Compound	Space group	Functional	Result
hexagonal Zr2Be3Si	P-6m2, No. 187	DFT (PBEsol)	lowest principal resistivity ρ_min at 300 K (phonon scattering only) 16.92 micro-ohm cm; electrical resistivity anisotropy ratio (max/min) 1.71; ρ_ph(77 K) from Ziman's resistivity formula 2.45 micro-ohm cm; phonon-limited (1/ρ)(dρ/dT) at T = 300 K 0.42 % per K; electron momentum relaxation time at 300 K (Drude model) 11.3 fs; Drude plasma frequency ω_p from PBEsol 4.31 eV
tetragonal Ga4SiP2S	I-4, No. 82	r2SCAN meta-GGA	static relative permittivity 12.6